Computed values

B-substituted InGaZnO4 (R3m, 25% of the Zn sublattice, 3.1×10²¹ cm⁻³), crystal with Ga and Zn in separate layers, periodic array of neutral dopants, at the undoped r2SCAN lattice, site symmetry m, no spin-orbit coupling
functional: TASK on r2SCAN geometries
remark: not checked against measurements; the host is distorted throughout the cell; another form is close in energy, and other methods may prefer it; the valence band edge is ill-defined
valence band edge shift due to doping (lowest split component): -0.074 eV
VBM spectral weight (lowest split component): 17 %
doping-induced shift of the second-lowest VBM-derived level: -0.019 eV
VBM spectral weight (second split component from the bottom): 22 %

F-43m SiGe host with cadmium incorporated at 3.12% of the silicon lattice positions (7.3×10²⁰ cm⁻³), ordered alloy, periodic array of neutral dopants, at the undoped r2SCAN lattice, no spin-orbit coupling
functional: LAK on r2SCAN geometries
remark: not checked against measurements; its carriers are neither clearly free nor bound; the valence band edge is ill-defined
change in energy with doping of the lowest level split from the top of the valence band, for minority spin: -0.417 eV
spectral weight of the lowest minority-spin level formed by the splitting of the top of the valence band: 43 %
ΔE_VBM (doped − undoped, 2nd-lowest sublevel, minority spin): 0.523 eV
spectral weight of the second-lowest VBM-derived level (minority spin): 55 %

cubic SrTiO3 (Pm-3m) with H on 1.23% of the O sites (6.2×10²⁰ cm⁻³), periodic array of neutral dopants, at the undoped r2SCAN lattice, no spin-orbit coupling
functional: r2SCAN
remark: not checked against measurements
valence band edge shift due to doping (lowest split component): -0.252 eV
VBM spectral weight (lowest split component): 12 %
doping-induced shift of the second-lowest VBM-derived level: -0.019 eV
VBM spectral weight (second split component from the bottom): 84 %

4H-SiC (P63mc) with Mg on 6.25% of the Si sites (3.0×10²¹ cm⁻³), periodic array of neutral dopants, site beside 4 C (quasi-cubic), at the undoped r2SCAN lattice, site symmetry 3m, no spin-orbit coupling
functional: HSE06 on r2SCAN geometries
remark: not checked against measurements; another form is close in energy, and other methods may prefer it; the valence band edge is ill-defined
change in energy with doping of the lowest level split from the top of the valence band, for minority spin: -0.164 eV
spectral weight of the lowest minority-spin level formed by the splitting of the top of the valence band: 73 %
ΔE_VBM (doped − undoped, 2nd-lowest sublevel, minority spin): 2.179 eV
spectral weight of the second-lowest VBM-derived level (minority spin): 19 %

F-43m AlP host with magnesium incorporated at 1.56% of the aluminum lattice positions (3.8×10²⁰ cm⁻³), periodic array of neutral dopants, at the undoped r2SCAN lattice, no spin-orbit coupling
functional: r2SCAN
remark: not checked against measurements
valence band edge shift due to doping (lowest split component): -0.217 eV
VBM spectral weight (lowest split component): 15 %
doping-induced shift of the second-lowest VBM-derived level: 0.067 eV
VBM spectral weight (second split component from the bottom): 84 %

Ia-3 In2O3 with 4.8×10²⁰ Zr atoms/cm³ occupying 1.56% of the In positions, periodic array of neutral dopants, site beside 6 O, at the undoped r2SCAN lattice, site symmetry 2, no spin-orbit coupling
functional: r2SCAN
remark: not checked against measurements; another form is close in energy, and other methods may prefer it
valence band edge shift due to doping (lowest split component): -0.153 eV
VBM spectral weight (lowest split component): 10 %
doping-induced shift of the second-lowest VBM-derived level: -0.012 eV
VBM spectral weight (second split component from the bottom): 87 %

2H-WSe2 (P63/mmc) with P on 2.08% of the Se sites (6.7×10²⁰ cm⁻³), bulk layered crystal, periodic array of neutral dopants, at the undoped r2SCAN+rVV10 lattice, no spin-orbit coupling
functional: TASK on r2SCAN+rVV10 geometries
remark: not checked against measurements
valence band edge shift due to doping (lowest split component): -0.589 eV
VBM spectral weight (lowest split component): 11 %
doping-induced shift of the second-lowest VBM-derived level: 0.132 eV
VBM spectral weight (second split component from the bottom): 89 %

Si (Fd-3m) with Cd on 0.781% of the Si sites (3.9×10²⁰ cm⁻³), periodic array of neutral dopants, at the undoped r2SCAN lattice, no spin-orbit coupling
functional: TASK on r2SCAN geometries
remark: not checked against measurements; its carriers are neither clearly free nor bound; the valence band edge is ill-defined
change in energy with doping of the lowest level split from the top of the valence band, for minority spin: -0.210 eV
spectral weight of the lowest minority-spin level formed by the splitting of the top of the valence band: 59 %
ΔE_VBM (doped − undoped, 2nd-lowest sublevel, minority spin): 0.484 eV
spectral weight of the second-lowest VBM-derived level (minority spin): 39 %

cubic SrTiO3 (Pm-3m) containing 6.2×10²⁰ cm⁻³ substitutional Nb on Ti sites (3.7% site fraction), periodic array of neutral dopants, at the undoped r2SCAN lattice, no spin-orbit coupling
functional: r2SCAN
remark: not checked against measurements; forms that distort the whole host were lower
valence band edge shift due to doping (lowest split component): -0.142 eV
VBM spectral weight (lowest split component): 9 %
doping-induced shift of the second-lowest VBM-derived level: -0.034 eV
VBM spectral weight (second split component from the bottom): 91 %

2H-MoTe2 (P63/mmc) with V on 12.5% of the Mo sites (1.6×10²¹ cm⁻³), bulk layered crystal, periodic array of neutral dopants, at the undoped r2SCAN+rVV10 lattice, no spin-orbit coupling
functional: TASK on r2SCAN+rVV10 geometries
remark: not checked against measurements; its carriers are neither clearly free nor bound; the valence band edge is ill-defined
change in energy with doping of the lowest level split from the top of the valence band, for minority spin: -0.417 eV
spectral weight of the lowest minority-spin level formed by the splitting of the top of the valence band: 25 %
ΔE_VBM (doped − undoped, 2nd-lowest sublevel, minority spin): 0.305 eV
spectral weight of the second-lowest VBM-derived level (minority spin): 70 %

MgZnO2 (Pmc21) with Ge on 3.12% of the Zn sites (6.6×10²⁰ cm⁻³), ordered alloy, periodic array of neutral dopants, at the undoped r2SCAN lattice, site symmetry m, no spin-orbit coupling
functional: LAK on r2SCAN geometries
remark: not checked against measurements; another form is close in energy, and other methods may prefer it
valence band edge shift due to doping (lowest split component): -0.206 eV
VBM spectral weight (lowest split component): 16 %
doping-induced shift of the second-lowest VBM-derived level: -0.030 eV
VBM spectral weight (second split component from the bottom): 44 %
shift of the third-lowest valence-band-edge sublevel upon doping: 0.121 eV
spectral weight of level 3 (third-lowest in energy) of the split valence band edge: 32 %

F-43m GaAs host with calcium incorporated at 3.12% of the gallium lattice positions (6.9×10²⁰ cm⁻³), periodic array of neutral dopants, at the undoped r2SCAN lattice, no spin-orbit coupling
functional: TASK on r2SCAN geometries
remark: not checked against measurements
valence band edge shift due to doping (lowest split component): -0.581 eV
VBM spectral weight (lowest split component): 7 %
doping-induced shift of the second-lowest VBM-derived level: 0.068 eV
VBM spectral weight (second split component from the bottom): 91 %

cubic SrTiO3 (Pm-3m) with a 2.08% Cl fraction on the O sublattice (1.0×10²¹ cm⁻³), periodic array of neutral dopants, at the undoped r2SCAN lattice, no spin-orbit coupling
functional: TASK on r2SCAN geometries
remark: not checked against measurements; forms that distort the whole host were lower
valence band edge shift due to doping (lowest split component): -0.082 eV
VBM spectral weight (lowest split component): 62 %
doping-induced shift of the second-lowest VBM-derived level: 0.008 eV
VBM spectral weight (second split component from the bottom): 33 %

F-43m AlP host with silicon incorporated at 1.56% of the phosphorus lattice positions (3.8×10²⁰ cm⁻³), periodic array of neutral dopants, at the undoped r2SCAN lattice, site symmetry -43m, no spin-orbit coupling
functional: r2SCAN
remark: not checked against measurements; another form is close in energy, and other methods may prefer it; its carriers are neither clearly free nor bound; the valence band edge is ill-defined
doping-induced valence-band-edge shift ΔEv for the lowest split component (majority spin): -0.145 eV
share of the majority-spin VBM spectral weight carried by the lowest split level: 43 %
shift of the second-lowest majority-spin VBM-derived level upon doping: 0.177 eV
VBM spectral weight in the second lowest of its split levels (majority spin): 56 %

Hf-doped MgZnO2 (Pmc2₁), 12.5% Hf_Zn, 2.6×10²¹ cm⁻³, ordered alloy, periodic array of neutral dopants, at the undoped r2SCAN lattice, no spin-orbit coupling
functional: HSE06 on r2SCAN geometries
remark: not checked against measurements; the host is distorted throughout the cell
valence band edge shift due to doping (lowest split component): -0.486 eV
VBM spectral weight (lowest split component): 16 %
doping-induced shift of the second-lowest VBM-derived level: -0.112 eV
VBM spectral weight (second split component from the bottom): 48 %

SiGe (space group F-43m) doped with Zn to 1.5×10²¹ cm⁻³ (6.25% substitution of Ge), ordered alloy, periodic array of neutral dopants, at the undoped r2SCAN lattice, no spin-orbit coupling
functional: TASK on r2SCAN geometries
remark: not checked against measurements
valence band edge shift due to doping (lowest split component): -0.934 eV
VBM spectral weight (lowest split component): 12 %
doping-induced shift of the second-lowest VBM-derived level: 0.421 eV
VBM spectral weight (second split component from the bottom): 86 %